| Crystal | Space group | Case | Theory | Mean distance to the nearest neighbour [Å] | Mean distance from the Cu site to its 6 nearest neighbours [Å] |
|---|---|---|---|---|---|
| VCuF6 | R-3 | on the lattice of CrVF6 | r²SCAN | 1.849 | 2.053 |